Computed values

Sn2OF2 [C2/m, No. 12] by rev-vdW-DF2 -> direction-averaged hole mass m_h (harmonic mean) 0.696 m₀
cadmium tin zinc oxide (CdSn2ZnO4) [P4mm, No. 99], with the lattice vectors of MgSn2ZnO4 by PBE+D3(BJ) -> direction-averaged hole mass m_h (harmonic mean) 0.549 m₀